Calculated properties

When the reaction Ir(MeCp)(cod)* → Ir(cyclo[CCH2CH2CHCHCH2CH2CH])(MeCp)* + H* on Ir(111) precovered with 0.6 (MeCp) per nm² (1.61 nm² cell, cod: 1,5-cyclooctadiene) is calculated with harmonic transition-state theory on RPBE//rev-vdW-DF2 (remark: may be too fast, as any rise to the separated fragments isn't counted; the reactant is unbound in this method, so this means little), the log10 of the forward rate constant in s⁻¹ (200 °C) is -7.5, the log10 of the forward rate constant in s⁻¹ (300 °C) is -4.2 and the log10 of the forward rate constant in s⁻¹ (400 °C) is -1.9.
When the reaction Ni(iPr-dad)* + O* → Ni(CH3CH(CH3)NCHCHNC(CH3)CH3)* + OH* on Ni(111) (iPr-dad: 1,4-diisopropyl-1,4-diazabutadiene) is calculated with harmonic transition-state theory on r2SCAN+rVV10//rev-vdW-DF2 (remark: the same calculation in rev-vdW-DF2 missed its lab check on barriers), the log10 of the forward rate constant in s⁻¹ (200 °C, per site at unit coverages) is 6.9, the log10 of the forward rate constant in s⁻¹ (300 °C, per site at unit coverages) is 8.0, the log10 of the forward rate constant in s⁻¹ (400 °C, per site at unit coverages) is 8.8 and the log10 of the backward rate constant in s⁻¹ (300 °C, per site at unit coverages) is 5.3.